Calculated properties

Formula  Symmetry  Functional  Remark  Result
triclinic RbCu₂ZrCl₈  P1̄  r2SCAN+U+rVV10  -  energy above hull 48 meV/atom; density 3.08 g/cm³
tetragonal ordered Mg₀.₂Hg₀.₄Cd₀.₄Te  I4̄m2  GW (G0W0@r2SCAN)  -  calculated band gap 1.2 eV
orthorhombic W₅NiIr₆  Immm  r2SCAN  -  nearest neighbours (W–Ir) 2.70 Å; nearest neighbours (Ni–Ir) 2.71 Å
hexagonal TmRh₃B₂  P6/mmm  r2SCAN  -  states at the Fermi level 0.35 per eV per atom
Tl3PmBi2S6  C2/m  r2SCAN+rVV10  4f levels left out  energy above hull 0.0 meV/atom; density 7.03 g/cm³; formation energy with spin-orbit coupling -0.822 eV/atom
monoclinic Rb₂Sr₂IrO₆  C2/m  r2SCAN  -  formation energy -1.9 eV per atom
orthorhombic Pb(SCN)Cl  Pnma  r2SCAN  -  hydrostatic bulk modulus 29.9 GPa
orthorhombic PdZn₂In  Cmcm  r2SCAN  -  plasma frequency 6.87 eV; rms Fermi velocity 10.1 ×10⁵ m/s; resistivity times mean free path 11.3 ×10⁻¹⁶ Ω m²; lowest plasma frequency 5.99 eV; highest plasma frequency 7.75 eV; resistivity times mean free path along best axis 9.90 ×10⁻¹⁶ Ω m²
monoclinic CuTiTeO₆  C2/c  r2SCAN  -  bulk over shear modulus 1.89; longitudinal sound speed 5.31 km/s; transverse sound speed 2.96 km/s; mean sound speed 3.29 km/s; Debye temperature 437 K; minimum lattice thermal conductivity 1.2 W/(m K)
rhombohedral CsCo₂PdBr₈  R3̄  r2SCAN+U+rVV10  -  nearest neighbours (Co–Br) 2.35 Å; nearest neighbours (Pd–Br) 2.57 Å; nearest neighbours (Cs–Br) 3.78 Å
cubic CaYCuAg  F4̄3m  r2SCAN  -  states at the Fermi level per eV per atom of its element (Ca 3d) 0.55; states at the Fermi level per eV per atom of its element (Y 4d) 1.21; states at the Fermi level per eV per atom of its element (Cu 3d) 0.11; states at the Fermi level per eV per atom of its element (Ag 4d) 0.062
orthorhombic La₅Y₃  Pmmm  r2SCAN  -  bulk modulus 28 GPa
tetragonal ScTi₂ZnC  P4/mmm  r2SCAN  -  electrons per atom (filled shells, Sc 3d) 2.0; band centre from the Fermi level (filled shells, Sc 3d) -1.90 eV; electrons per atom (filled shells, Ti 3d) 2.9; band centre from the Fermi level (filled shells, Ti 3d) -1.74 eV; electrons per atom (filled shells, Zn 3d) 9.9; band centre from the Fermi level (filled shells, Zn 3d) -6.71 eV
rhombohedral PdAu₆  R3̄m  r2SCAN  -  interband ε2 (3 eV) 7.3; interband ε2 (5 eV) 4.7
hexagonal TaPdCu  P6̄m2  r2SCAN  -  nearest neighbours (Pd–Cu) 2.50 Å; nearest neighbours (Ta–Ta) 2.69 Å
hexagonal FeCo₆Zn  P6̄m2  r2SCAN  -  states at the Fermi level per eV per atom of its element (Fe 3d) 0.75; states at the Fermi level per eV per atom of its element (Co 3d) 0.87; states at the Fermi level per eV per atom of its element (Zn 3d) 0.024
Sc4CO  Imma  r2SCAN  -  permittivity at 633 nm (ε1) 0.12; permittivity at 633 nm (ε2) 11
alpha-Tb₂S₃  -  r2SCAN  4f levels left out  gap slope with pressure -39.0 meV/GPa; calculated gap slope with log volume 3.29 eV; calculated least direct gap slope with log volume 3.29 eV; hydrostatic bulk modulus 84.4 GPa
hexagonal Ca₃AuSn₃Ge₂  P6̄2m  r2SCAN  -  interband ε2 (3 eV) 14; interband ε2 (5 eV) 6.3
Ag4AuZn5  P4/mmm  r2SCAN  -  states at the Fermi level per eV per atom of its element (Ag 4d) 0.033; states at the Fermi level per eV per atom of its element (Au 5d) 0.052; states at the Fermi level per eV per atom of its element (Zn 3d) 0.004
Ba2InGaSe5  Cmc21  r2SCAN+rVV10  -  distance to the next valence band 0.04 eV
Li2Po  Fm-3m  r2SCAN+rVV10  -  shear modulus 17.0 GPa; Young's modulus 41.3 GPa; Poisson ratio 0.22; density 4.98 g/cm³; hydrostatic bulk modulus 24.3 GPa; universal anisotropy index 0.17
orthorhombic CsMg₃ZnP₃  Pmm2  r2SCAN  -  electron density of states mass 0.38 m_e; effective density of conduction states at 300 K 5.8e+18 per cm³; distance to the next conduction band 0.99 eV; hole mass 1.5 m_e; hole density of states mass 3.9 m_e; effective density of valence states at 300 K 1.9e+20 per cm³
orthorhombic Ba₅Pt₂In  Immm  r2SCAN  -  reflectance (450 nm) 22 %; reflectance (550 nm) 39 %; reflectance (633 nm) 48 %; reflectance (650 nm) 49 %